Simulation summary

With optB88-vdW//rev-vdW-DF2, we obtain for the reaction Si(CH3)2(N(CH3)2)* → N(CH3)2* + Si(CH3)2* on Mo(110) (remark: not checked against measurements) a reaction energy E_rxn, non-interacting separate adsorbates of 0.00 eV. Calculations on an antimony-for-boron substitution in zinc-blende boron monophosphide (F-43m) (neutral, defect concentration 1 × 10²⁰ cm⁻³) with r2SCAN + T-matrix and Boltzmann transport (remark: this method missed its lab check; rough, as its electronic state depends on the k-points) yield a κ_lat at 300 K with the defects modeled as pure mass disorder of 136 W/(m·K) and a lattice thermal conductivity κL at 300 K including only the force-constant perturbation of the defect of 163 W/(m·K). Calculations on a rhodium-for-hafnium substitution in baddeleyite-type hafnium dioxide (spin-polarized, total moment 1 μB at charge state 0 and 0 μB at charge state -1) with HISS (remark: such values missed their lab check) yield an emission FWHM at 0 K for electron capture in charge state 0 of 0.55 eV. With DFT (r2SCAN), we obtain for a Zn atom (bonded to 4 O; 3.73 Å from the defect) at an O vacancy holding one H (charge -1; as H on metal; the missing O was bonded to 1 In, 1 Ga and 2 Zn; nearest metals Ga at 1.2 Å, Ga at 1.7 Å, Ga at 2.8 Å, Zn at 3.0 Å and In at 3.3 Å) in a-InGaZnO₄ model prepared by cooling at 3 K/ps (remark: such values missed their lab check; a learned potential made the glass; it may ionize in a larger cell; metals trap two of the electrons, and in HSE06 such forms are almost never as stable as charge +1) a ⁶⁷Zn quadrupolar coupling constant C_Q of -21.6 MHz and an asymmetry parameter η of the electric field gradient tensor of 0.61. With r2SCAN + SOC, we obtain for B19 IrW (after r2SCAN structural relaxation, unit cell with b < a < c) a mean Fermi velocity vF of 6.19 ×10⁵ m/s. Calculations on a cerium-for-titanium substitution in rutile (titanium(IV) oxide) with DD-RSH-CAM (remark: not checked against measurements) yield a most positive thermodynamically stable charge state of 2 e and a lowest stable defect charge state of 0.00 e. Calculations on rock-salt VN (Fm-3m) with r2SCAN+rVV10//rev-vdW-DF2 (remark: not checked against measurements; has imaginary modes) yield a harmonic ΔG of formation from V(s) + N₂(g) at 200 °C and 1 bar N₂ of -1.060 eV/atom, a harmonic ΔG of formation from V(s) + N₂(g) at 300 °C and 1 bar N₂ of -1.024 eV/atom and a harmonic ΔG of formation from V(s) + N₂(g) at 400 °C and 1 bar N₂ of -0.989 eV/atom. With B2GP-PLYP-D3(BJ)//ωB97X-D3(BJ), we obtain for RhBr(CO)₂ → Rh(CO)₂ + Br (gas phase) (remark: not checked against measurements) a bond dissociation energy at 0 K of 3.18 eV.